Simulation summary

[LDA] Ca2Au10AlGa (space group P-4m2) (remark: doubtful: it includes the strain energy of another functional's geometry): energy of mixing from CaAu5Ga and CaAu5Al in the I-4m2 structure = -0.949 meV/atom